First-principles data

crystal  space group  method  calculated band gap [eV]
orthorhombic RhGeTe  Pbca, No. 61  DFT (r2SCAN)  0.36
trigonal HgAs2  P-3m1, No. 164  GW (G0W0 from HSE06)  0.79
trigonal BaCrV2O8  P-3m1, No. 164  hybrid DFT (HSE06)  2.32
rhombohedral PdPtAu2  R3m, No. 160  hybrid DFT (HSE06)  0.00
monoclinic KSnH  P21/m, No. 11  r²SCAN+rVV10  0.69
LaMn4Am3O12  Pm  hybrid DFT (HSE06)  1.58
triclinic Tl4Nb2S11  P-1, No. 2  hybrid DFT (HSE06)  1.83
rhombohedral RbK2(CO3)2  R-3m, No. 166  hybrid DFT (HSE06)  0.00
rhombohedral RbRuF6 (rubidium hexafluororuthenate(V))  R-3m, No. 166  DFT (r2SCAN)  2.28
cubic VIrCuGa  F-43m, No. 216  hybrid DFT (HSE06)  0.82
orthorhombic CoPO4 (cobalt(III) phosphate)  C2221, No. 20  hybrid DFT (HSE06)  2.97
orthorhombic Pt2ZrSi  Cmcm, No. 63  hybrid DFT (HSE06)  0.00